optPBE-vdW predicts that the vanadium cobalt nickel silicide V2CoNiSi2 [P-4m2, no. 115] (remark: doubtful) has a largest spin moment on one atom of 0.000 μB.